DFT results

pristine TiN(100), B atom (bonded to 3 Cl, and to N of the surface) of intact adsorbed BCl3, 0.86 nm⁻² coverage by r2SCAN ΔSCF on r2SCAN+rVV10 geometries (remark: not checked against measurements) → core-level B 1s binding-energy shift (relative to B bonded to 3 Cl in gaseous BCl3, after adding the adsorbate-free surface's work function) -4.34 eV, initial-state part of the B 1s shift (relative to B bonded to 3 Cl in gaseous BCl3, after adding the adsorbate-free surface's work function) -1.58 eV, final-state (screening) part of the B 1s shift (relative to B bonded to 3 Cl in gaseous BCl3, after adding the adsorbate-free surface's work function) -2.76 eV
pristine GaN(10-10), B atom (in BCl2; bonded to 2 Cl, and to N of the surface) of reacted BCl3 (split into BCl2 (on N) and Cl (on Ga)), 1.01 nm⁻² coverage by PBEsol ΔSCF on r2SCAN+rVV10 geometries (remark: not checked against measurements; other products may be lower; less sure, as electrons probably drifted into a level that the hole pulls down) → core-level B 1s binding-energy shift (relative to B bonded to 3 Cl in gaseous BCl3) -2.36 eV